First-principles data

crystal	system	method	remark	defect level (+4/+3) above EV of a-Si3N4 [eV]	Ec − E(+4/+3), amorphous Si3N4 [eV]	defect level (+4/+3) above EV of a-SiO2 [eV]	Ec − E(+4/+3), amorphous SiO2 [eV]
interstitial silicon near the interface of SiO2 on Si3N4	6.6 Å from interface 2 on the amorphous Si3N4 side, 4 N neighbours at q = +4, 1 H, 2 N and 1 Si neighbours at q = -2	hybrid DFT (HSE06)	one site in one model; a metastable level; includes a wider rearrangement of the stack; its rebonding leaves an atom further out short of a bond; the defect moves or rebonds away from this site; not converged with the cell's size; this method missed its lab check	1.18	3.26	3.53	3.95